First-principles data

When the neutral Sc vacancy in tetragonal AuMgSc2 (space group P4/mmm, #123) (calculated in a cell of 32 atoms) is calculated with r2SCAN meta-GGA, the N(E) within ~0.4 eV of EF is 0.639 states/eV per atom. We ran DFT (PBEsol) on the hexagonal AgHf6Sb2 (10-10) surface (space group P-62m, #189) (20.0 Å thick) and found that its calculated band gap is 0.00 eV. We ran DFT (PBEsol) on the tetragonal Pt2RhTi3 (101) surface (space group P4/mmm, #123) (10.9 Å thick) and found that its workfunction is 4.46 eV. We ran PBEsol+DMFT on the neutral Bi vacancy in tetragonal Ba2BiCu3O6 (space group P4/mmm, #123) (calculated in a cell of 48 atoms) and found that its largest long-lived d-shell local moment in the paramagnetic state is 0.437 μ_B and its maximum equal-time d-shell moment is 0.866 μ_B.